one-shot HSE06 on r2SCAN+rVV10 orbitals and geometries gives a free-standing (001) slab of tetragonal (P42/nmc) HfO<sub>2</sub> with 6 cation layers (hkl in the 3.6 × 3.6 × 5.2 Å cell setting, NH-for-O substitution at 1 per 25 Å² on each face) (remark: not checked against measurements; it may have no barrier to the lower form; sensitive to the arrangement of H; only metastable; the k-mesh can miss a band edge) a two-surface average ionization energy (IE) of 6.42 eV, an average electron affinity (EA) of the top and bottom surfaces of 2.03 eV and a calculated VBM–CBM gap (counting any surface states) of 4.4 eV.